With HSE, we obtain for aluminum replacing silicon at the interface between NiSi(100) and Si(111) (1.3×10¹⁴ cm⁻²) (remark: an idealized interface; the same calculation in r2SCAN failed its lab check) an electron SBH of 0.48 eV and a hole barrier height of 0.67 eV. With r2SCAN+rVV10, we obtain for the cubic BN (110)/cubic Mo (110) interface (remark: an idealized interface; this method failed its lab check) a relaxed-ion A/C of the interface of -1.7 m²/F and a ΔEOT in the static (relaxed-ion) limit of -0.6 Å. Calculations on the rhombohedral NaBiO3 (0001)/monoclinic NiPS3 (001) interface with r2SCAN+rVV10 yield an ideal work of separation of 0.35 J/m^2, a minimum interfacial distance of 3.05 Å and an interface dipole (ID) of -0.38 eV. With r2SCAN with hybrid band edges, we obtain for the GaN–Ta0.8Hf0.2O2.06N0.23 interface (remark: a learned potential made the glass) a hole barrier height of 0.549 eV. With HSE06 + spin-orbit coupling, we obtain for ZnTe/AlSb, (110) orientation, at the in-plane lattice constant of GaSb a valence band offset Ev(ZnTe) − Ev(AlSb) of -0.457 eV, a calculated Eg(ZnTe) of 1.953 eV and a calculated Eg(AlSb) of 1.433 eV. Calculations on Nb3Mo on HfO2 with r²SCAN (remark: a learned potential made the glass) yield a vacuum WF of the gate electrode with the dielectric removed of 3.842 eV and a work per unit area to separate the interface without relaxation of 3.044 J/m^2. With r2SCAN with HSE06 band edges, we obtain for Sb/CdS (0001) (remark: this method failed a lab check: a barrier's change between two contacts on one III–V crystal; this method failed a lab check: a barrier's change between two nitrides or other such compounds on Si or Ge) a φBn of -0.52 eV and a φBp of 2.68 eV. Calculations on a cubic CdSe (110)/orthorhombic GdAlO3 (001) junction with r2SCAN+rVV10 with HSE06 band edges (remark: 4f levels left out) yield a valence band offset Ev(CdSe) − Ev(GdAlO3) of 1.99 eV and a conduction band offset Ec(CdSe) − Ec(GdAlO3) of -3.46 eV. Calculations on a trigonal BaMg2As2 (0001)/orthorhombic CdP2 (100) junction with r2SCAN+rVV10 with HSE06 band edges yield a valence band offset Ev(BaMg2As2) − Ev(CdP2) of 0.18 eV and a conduction band offset Ec(BaMg2As2) − Ec(CdP2) of -0.37 eV. Calculations on a tetragonal Pr2O2Te (101)/monoclinic HfSe3 (101) junction with r2SCAN+rVV10 with HSE06 band edges (remark: 4f levels left out) yield a valence band offset Ev(Pr2O2Te) − Ev(HfSe3) of -0.10 eV and a conduction band offset Ec(Pr2O2Te) − Ec(HfSe3) of 1.32 eV. Calculations on P-6m2 MoP(10-10) on Fd-3m Ge(100) with r2SCAN+rVV10 with HSE06 band edges (remark: this method failed a lab check: a barrier's change between two metals on one substrate) yield a φBn of 0.63 eV and a φBp of 0.04 eV. With r2SCAN with hybrid band edges, we obtain for the GaN–Si0.8Al0.2N1.27 interface (remark: a learned potential made the glass) a hole barrier height of 0.038 eV. Calculations on Fd-3m TiW(110) [bcc (110)] on Pm-3m KMgH3(110) with r2SCAN+rVV10 with HSE06 band edges (remark: this method failed a lab check: a barrier's change between two metals on one substrate) yield a φBn of 0.46 eV and a φBp of 3.16 eV. Calculations on CdS0.1875Se0.8125/InP0.875Sb0.125 on InP0.875Sb0.125(110) with HSE06 + spin-orbit coupling yield a valence band offset Ev(CdS0.1875Se0.8125) − Ev(InP0.875Sb0.125) of -0.672 eV, a calculated Eg(CdS0.1875Se0.8125) of 1.462 eV and a calculated Eg(InP0.875Sb0.125) of 0.912 eV. Calculations on ZrSi2/Si (001), with interfacial Zn with r²SCAN yield an energy per unit interface area of 1.03 J/m^2. With a dielectric-dependent hybrid + spin-orbit coupling, we obtain for BaZr0.25Sn0.75O3/Y0.5Bi0.5InO3 on La0.5Y0.5InO3(001) a valence band offset Ev(BaZr0.25Sn0.75O3) − Ev(Y0.5Bi0.5InO3) of -1.581 eV, a calculated Eg(BaZr0.25Sn0.75O3) of 4.949 eV and a calculated Eg(Y0.5Bi0.5InO3) of 4.181 eV.